Calculated properties

a two-atom system of uncharged S and Ag in free space (zero of energy at infinitely separated atoms, lowest electronic state obtained) was studied in scalar-relativistic r2SCAN (remark: not checked against measurements), where its pair interaction energy at an interatomic distance of 0.25 Å equals 8055.1 eV, its pair interaction energy at an interatomic distance of 0.3 Å equals 5354.6 eV, its pair interaction energy at an interatomic distance of 0.35 Å equals 3714.7 eV, its pair interaction energy at an interatomic distance of 0.4 Å equals 2597.1 eV, its pair interaction energy at an interatomic distance of 0.45 Å equals 1862.1 eV and its pair interaction energy at an interatomic distance of 0.5 Å equals 1371.8 eV.
Within HSE06 + Boltzmann transport with a constant mean free path, CrB4 (chromium tetraboride) (Immm) (r2SCAN-relaxed structure, a < b < c) (remark: the same calculation in r2SCAN missed its lab check; the lattice has imaginary phonons at 295 K in one or more functionals; so anisotropic that a polycrystal's value can lie far from the mean) is found to have an initial slope dρ_H/dB of the ordinary Hall resistivity for B ∥ a at 295 K (negative if electron-like) of 17.9 ×10⁻¹⁰ m³/C, a 295 K ordinary Hall coeff. (low field, B along b, − for electrons, + for holes) of -0.889 ×10⁻¹⁰ m³/C, a weak-field ordinary Hall constant at 295 K for a c-axis field (positive if hole-like) of -43.5 ×10⁻¹⁰ m³/C and an ordinary ⟨RH⟩ (295 K, B → 0, orientation average) of -8.82 ×10⁻¹⁰ m³/C.
Within scalar-relativistic ωB97M-V, a two-atom system of uncharged Xe and Re in free space (lowest state identified, spin-unrestricted SCF) (remark: unlike r2SCAN's) is found to have a Nα − Nβ at R = 1.2 Å of 1 and a Nα − Nβ at R = 1.4 Å of 1.
a N3≡Si• dangling bond near the Si3N4/GaN polar-face interfaces (1.0 Å into the amorphous Si3N4 from interface 2, the N face, (000-1), of GaN against Si3N4, total charge 0, reaction: Si• + H2 → Si-H + H) was studied in HSE (remark: one path at one site in one model; the products have a lower arrangement; not checked against measurements), where its Ea,rev equals 0.12 eV and its reaction energy equals 0.45 eV.
Within r2SCAN+rVV10, one HCl molecule in amorphous SiO2 (OH/Si = 1/6, modeled as Si36O75H6) (at rest in the lowest-energy site of one cell, centered 2.8 Å from the nearest atom of the pristine glass, shortest contact H–O 1.86 Å) (remark: the glass is a bond-switching model) is found to have a highest harmonic frequency of the guest (host atoms fixed) of 2630 cm-1, a guest harm. vib. freq. (2nd highest, glass fixed) of 510 cm-1, an ω_harm of the guest (3rd highest mode, fixed host) of 460 cm-1, a 4th highest harmonic frequency of the guest (host atoms fixed) of 110 cm-1, a 5th highest harmonic frequency of the guest (host atoms fixed) of 70 cm-1 and a 6th highest harmonic frequency of the guest (host atoms fixed) of 70 cm-1.
breakdown of CH2C already adsorbed on cobalt (0001) into CH2* and adsorbed C was studied in rev-vdW-DF2 (remark: this method missed its lab check), where its energy barrier for the surface reaction from the adsorbed initial state equals 1.45 eV.
the reaction Mo(PhEt)2* + O* → Mo(PhEt)* + cyclo[C(CH2CH3)CHCH(O)CHCHCH]* on Mo(111) (PhEt: ethylbenzene) was studied in r2SCAN+rVV10//rev-vdW-DF2 (remark: this method puts whole depositions too far uphill), where its reaction energy E_rxn, non-interacting separate adsorbates equals -2.95 eV.
Within r2SCAN-D4//PBE0-D3(BJ), the gas-phase reaction SiH3(OtBu) → SiH3 + OtBu (remark: not checked against measurements) is found to have a BDE at 298 K of 429.2 kJ mol⁻¹.